{"compound": "HfPtSi2", "space_group": "Pmn21", "method": "LAK", "DOS within ~0.4 eV of EF [states/eV per atom]": 0.313}
{"compound": "Y6SiC2I6", "space_group": "C2/m", "method": "DFT (LDA)", "enthalpy of formation [eV/atom]": -1.4}